Simulation summary

When Na4Al3Ge3O12Br sodalite is calculated with r2SCAN (remark: without LO-TO splitting), the top optical phonon is 955 cm⁻¹.
When GdVO3 in P-1, triclinic is calculated with r²SCAN+U and HSE06, the static permittivity is 17.3.
When CsI2Br in Pnma (at 300 K) is calculated with r²SCAN+rVV10, the frequency below which heat is carried in 100 nm grains (50%) is 21 cm-1 and the frequency below which heat is carried in 100 nm grains (90%) is 52 cm-1.
We ran r²SCAN+rVV10 on Ca2GeS4 in Pnma, orthorhombic and found that its volume is 25.0 Å³ per atom.
We ran r²SCAN + spin-orbit coupling on free carriers (electrons) in trizinc diantimonide in C2/m, monoclinic (remark: The undoped crystal's own electrons and holes change the coefficient by 10 μV/K or more up to 10¹⁹ per cm³ at 300 K, up to 10¹⁹ at 600 K and up to 10²⁰ at 900 K, and the second set's often at heavier doping and lower temperature too. Those values hang on the overlap, and on giving electrons and holes the same relaxation time. r2SCAN can close a real gap. HSE06 gives these bands no gap) and found that its Seebeck coefficient at 300 K (doping 1e+18 per cm³) is -29 μV/K, its Seebeck coefficient at 300 K (doping 1e+19 per cm³) is -37 μV/K, its Seebeck coefficient at 300 K (doping 1e+20 per cm³) is -24 μV/K and its Seebeck coefficient at 300 K (doping 1e+21 per cm³) is -46 μV/K.
We ran r2SCAN on monazite-type neodymium orthoarsenate and found that its strongest infrared line is 783 cm-1, its strongest infrared line's intensity is 649 km/mol, its total infrared intensity is 3792 km/mol and its highest polar longitudinal frequency is 921 cm-1.
We ran r²SCAN+U on Dy2VO5 in P21/c, monoclinic (remark: without LO-TO splitting) and found that its top optical phonon is 821 cm⁻¹.
We ran r2SCAN on Ni(dca)2 in P42/mnm, tetragonal and found that its highest phonon frequency is 2353 cm-1, its highest longitudinal phonon frequency at gamma is 2353 cm-1, its mean phonon frequency is 661 cm-1, its Debye temperature of the mean phonon frequency is 1268 K, its widest phonon gap is 885 cm-1 and its zero point energy is 122.9 meV/atom.
We ran r2SCAN on BaCu2As2 in I4/mmm and found that its highest phonon energy is 25 meV.
When Bi2MgPtO6 in P21/c (at 300 K) is calculated with r2SCAN, the frequency below which heat is carried in 100 nm grains (50%) is 52 cm-1 and the frequency below which heat is carried in 100 nm grains (90%) is 214 cm-1.
We ran r2SCAN on ZrFeP in Pnma and found that its volume is 14.6 Å³ per atom.
We ran r²SCAN+U+rVV10 and HSE06 on iron trichloride in P312, trigonal and found that its strongest infrared line is 245 cm-1, its strongest infrared line's intensity is 333 km/mol, its total infrared intensity is 971 km/mol and its highest polar longitudinal frequency is 346 cm-1.
We ran r2SCAN on Cu2MgSiSeS3 in Cm, monoclinic and found that its percent change of axes for 1 percent of volume (a) is 0.29, its percent change of axes for 1 percent of volume (b) is 0.28 and its percent change of axes for 1 percent of volume (c) is 0.38.
We ran r²SCAN+U and HSE06 on CuCoGaO4 in Imma, orthorhombic and found that its highest polar longitudinal frequency is 664 cm-1.
When trigonal tellurium in P3121, trigonal is calculated with r²SCAN + spin-orbit coupling (remark: The undoped crystal's own electrons and holes change the coefficient by 10 μV/K or more up to 10¹⁸ per cm³ at 300 K, up to 10¹⁹ at 600 K and up to 10²⁰ at 900 K, and the second set's often at heavier doping and lower temperature too. Those values hang on the gap, and on giving electrons and holes the same relaxation time. r2SCAN usually makes a gap too narrow. HSE06 gives these bands a gap of 0.37 eV), the undoped conductivity over relaxation time (a, 300 K) is 0.045 ×10¹⁸ per Ω m s, the undoped conductivity over relaxation time (a, 600 K) is 0.53 ×10¹⁸ per Ω m s, the undoped conductivity over relaxation time (a, 900 K) is 2.1 ×10¹⁸ per Ω m s, the undoped conductivity over relaxation time (c, 300 K) is 0.048 ×10¹⁸ per Ω m s, the undoped conductivity over relaxation time (c, 600 K) is 0.80 ×10¹⁸ per Ω m s and the undoped conductivity over relaxation time (c, 900 K) is 4.1 ×10¹⁸ per Ω m s.
We ran r2SCAN on LaAuSn in F-43m and found that its mean on site force constant (La) is 124 N/m, its mean on site force constant (Au) is 71 N/m and its mean on site force constant (Sn) is 84 N/m.
When Ca3Al2P4 in C2/c (at 300 K) is calculated with r2SCAN, the lattice thermal conductivity (a) is 2.8 W/(m K), the lattice thermal conductivity (b) is 2.8 W/(m K) and the lattice thermal conductivity (c) is 2.3 W/(m K).
When electrons in Al2O3 in C2/m is calculated with r²SCAN + spin-orbit coupling, the Seebeck coefficient at 600 K (doping 1e+18 per cm³) is -475 μV/K, the Seebeck coefficient at 600 K (doping 1e+19 per cm³) is -280 μV/K and the Seebeck coefficient at 600 K (doping 1e+20 per cm³) is -111 μV/K.
We ran HSE06 + spin-orbit coupling on positive charge carriers (holes) in tetragonal LaBiOS2 and found that its Seebeck coefficient at 300 K (doping 1e+18 per cm³) is 525 μV/K, its Seebeck coefficient at 300 K (doping 1e+19 per cm³) is 326 μV/K, its Seebeck coefficient at 300 K (doping 1e+20 per cm³) is 123 μV/K and its Seebeck coefficient at 300 K (doping 1e+21 per cm³) is 23 μV/K.
We ran r²SCAN+rVV10 and r²SCAN on Sb2OSe2 in C2/m and found that its strongest infrared line is 561 cm-1, its strongest infrared line's intensity is 1382 km/mol, its total infrared intensity is 4357 km/mol and its highest polar longitudinal frequency is 620 cm-1.
When positive charge carriers (holes) in Ca6HfS8 in Fm-3m, cubic is calculated with HSE06 + spin-orbit coupling, the highest power factor over relaxation time (300 K) is 8.4 ×10¹⁰ W/(m K² s), the highest power factor over relaxation time (600 K) is 25 ×10¹⁰ W/(m K² s) and the highest power factor over relaxation time (900 K) is 36 ×10¹⁰ W/(m K² s).
We ran r²SCAN + spin-orbit coupling on free carriers (electrons) in yttrium oxide fluoride in P21/c, monoclinic and found that its highest power factor over relaxation time (300 K) is 3.0 ×10¹⁰ W/(m K² s), its highest power factor over relaxation time (600 K) is 11 ×10¹⁰ W/(m K² s) and its highest power factor over relaxation time (900 K) is 22 ×10¹⁰ W/(m K² s).
We ran r2SCAN on SrSeO3 in P21/m and found that its highest polar longitudinal frequency is 823 cm-1.
We ran r²SCAN+rVV10 on SrAl2Se2S2 in Cccm, orthorhombic and found that its nearest neighbours (Al–S) is 2.25 Å, its nearest neighbours (Al–Se) is 2.40 Å and its nearest neighbours (Sr–S) is 3.18 Å.